DFT results

compound  symmetry  case  theory  remark  common logarithm of the number of mobile holes per cubic centimetre at 700 K  Fermi level relative to the VBM at 700 K [eV]
rhombohedral barium strontium oxide BaSrO2  R-3m, rhombohedral  put: acceptor, on: cation, density: 19, kelvin: 700, level: hse06-edges  py-sc-fermi, on r2SCAN's energies with HSE06's band edges  -  15.3  0.82
rhombohedral silver gold scandium oxide AgAuSc2O4  R-3m, rhombohedral  put: acceptor, on: anion, density: 19, kelvin: 700, level: hse06-edges  py-sc-fermi, on r2SCAN+rVV10's energies with HSE06's band edges  for the dopant alone  18.6  0.30